Calculated properties

monoclinic C11H18O3S2 (C2, no. 5) / r²SCAN+rVV10 / density-of-states mass of conduction electrons 13 m_e / N_C (300 K) 1.2e+21 cm^-3 / energy offset of the second conduction band from the first 0.14 eV / m_h* 16 m_e / m*_DOS,h 8.5 m_e / effective density of states at the valence band edge at 300 K 6.3e+20 cm^-3